| crystal | space group | functional | result |
|---|---|---|---|
| TlFeW2O8 | P-3m1 | r²SCAN+U | largest on-site spin moment (sphere-integrated) 4.07 Bohr magnetons |
| Ca3PdZn | P2_1/m | DFT-r2SCAN | N(E_F) 0.64 per eV per atom |
| TaRuGe | P-6m2 | DFT-r2SCAN | atomic volume 15 A^3/atom |
| Mg3Cu8Ag | P3m1 | DFT-r2SCAN | Cu-3d N(E_F) per eV per Cu atom 0.093; Ag-4d N(E_F) per eV per Ag atom 0.037 |
| BiU3O4 | P4/mmm | DFT-HSE06 | maximum absolute site-projected moment within U spheres 2.15 Bohr magnetons; maximum absolute site-projected moment within Bi spheres 0.14 Bohr magnetons |
| Y2Pt3InGa4 | P-4m2 | DFT-r2SCAN | N(E_F) 0.45 per eV per atom |
| TiTa2B4 | Immm | DFT-r2SCAN | ΔH_f -1.0 eV atom⁻¹ |
| Ti5Ir6Cu | Immm | DFT-r2SCAN | 3d-projected electron count per Ti site in the occupied bands 2.8; occupied Ti 3d band center relative to the Fermi level -3.20 eV; 5d-projected electron count per Ir site in the occupied bands 8.0; occupied Ir 5d band center relative to the Fermi level -3.66 eV; 3d-projected electron count per Cu site in the occupied bands 9.7; occupied Cu 3d band center relative to the Fermi level -3.04 eV |
| hexagonal BiPO4 | P3121 | DFT-r2SCAN | ratio of bulk to shear moduli (K/G) 1.53; longitudinal sound velocity 4.68 km s⁻¹; transverse acoustic velocity 2.77 km s⁻¹; average speed of sound 3.07 km s⁻¹; characteristic Debye temperature Θ 368 K; minimal lattice thermal conductivity (k_min) 0.92 W m-1 K-1 |
| Cs2LaGdO4 | P-3m1 | DFT-r2SCAN | 5d-projected electron count per Gd site in the occupied bands 1.2; Gd 5d-band center vs. VBM (occupied states) -1.57 eV; 4f-projected electron count per Gd site in the occupied bands 7.1; Gd 4f-band center vs. VBM (occupied states) -2.37 eV; 2p-projected electron count per O site in the occupied bands 5.0; O 2p-band center vs. VBM (occupied states) -1.02 eV |
| LaPt4ZnAl2 | R-3m | DFT-r2SCAN | magnitude of C_Q(Zn) 0.955 MHz; highest ν_NQR(Zn) 0.287 MHz; principal component of the electric field gradient at the aluminum site 2.12 ×10²¹ V/m²; EFG asymmetry parameter η at the Al site 0.00; magnitude of C_Q(Al) 7.51 MHz; highest ν_NQR(Al) 2.25 MHz |
| CsMo6Se7 | R-3 | DFT-r2SCAN | ρλ along the worst axis 335 ×10⁻¹⁶ Ω m² |
| Ba2Ni2Ge | R-3m | r²SCAN+rVV10 | total magnetic moment per atom 0.2 μ_B/atom |
| Ta2MoCo | Fm-3m | DFT-r2SCAN | total magnetic moment per atom 0.3 μ_B/atom |
| Bi3Te | Pmm2 | r²SCAN+rVV10 | absorption cross section per particle volume (C_abs/V) for a small sphere immersed in water, 400 to 700 nm 5.7 μm²/μm³; absorption cross section per particle volume (C_abs/V) for a small sphere immersed in water, 700 to 1350 nm 0.94 μm²/μm³ |
| CoIn2Se4 | I-4 | r²SCAN+rVV10 | average Bader volume of Co 14.4 Å³; average Bader volume of In 20.8 Å³; average Bader volume of Se 32.3 Å³ |